DFT results

DFT-r2SCAN run on a Ga dangling bond (backed by two As and one O) with added H near the interface of Al2O3 on cation-terminated In0.5Ga0.5As(001), 0.4 Å into the In0.5Ga0.5As from interface 1, the upper cation-terminated (001) face of In0.5Ga0.5As against Al2O3 (remark: one site in one model; a lower structure may be missing; not checked against measurements) finished: ΔE(passivation) with H2 molecules as the source or sink of atoms, for ε_F at midgap in In0.5Ga0.5As (negative values exothermic) = -0.31 eV